First-principles data

formula  space group  theory  result
orthorhombic CuKS4Tb2  Cmcm  r2SCAN+rVV10  E_f -1.9 eV atom⁻¹
orthorhombic GaIr2La2 (010) surface  Cmce  the study of adsorption in HSE06+D4 (starting from r2SCAN's structures)  hydrogen adsorption energy E_ads at the HSE06-D4 level -0.52 eV; sulfur adsorption energy E_ads at the HSE06-D4 level -2.944 eV; E_ads(H) − E_ads(S) (HSE06+D4) 2.42 eV
tetragonal SbTeTh  P4/nmm  r2SCAN meta-GGA  E_f -1.2 eV atom⁻¹
orthorhombic BaNiO5Y2  Immm  r2SCAN+U+rVV10  E_f -3.1 eV atom⁻¹
orthorhombic AlLa3Pd3 (130) surface  Cmcm  r2SCAN meta-GGA  WF 3.1 eV
orthorhombic B2OsSc (101) surface  Pnma  r2SCAN meta-GGA  E_surf 2.4 J m⁻²
tetragonal NbO4Rh  I41md  r2SCAN meta-GGA  mass density 6.41 g cm⁻³; decomposition energy (negative if stable) 12 meV per atom; E_coh 5.92 eV atom⁻¹
monoclinic O8SnTi3  P2  an optimally tuned hybrid with spin-orbit coupling  theoretical energy band gap 4.2 eV